First-principles data

Formula  Space group  Method  Modulus of rigidity [GPa]  Young's modulus [GPa]
MnNi4Ga3  R-3m  r2SCAN  53  144
ZrTa3N6  P21/m  r2SCAN  175  445